Calculated properties

With r²SCAN+rVV10, we obtain for SnCdSBr2 [Cmcm] a cell volume per atom of 27.1 Å³ per atom.

Calculations on La4CTe2S [P2/m] with r²SCAN+rVV10 yield an electric field gradient Vzz at C of 0.19 ×10²¹ V/m², a C quadrupolar asymmetry parameter ηQ of 0.40, an electric field gradient Vzz at S of -0.49 ×10²¹ V/m², a S quadrupolar asymmetry parameter ηQ of 0.38, a magnitude of CQ(S) of 0.819 MHz and a highest NQR transition frequency for S of 0.420 MHz.